r2SCAN+D3(BJ) run on Zn4SbP3Cl4 (Cm) finished: mean distance from the Cl site to its 2 nearest neighbours = 2.300 Å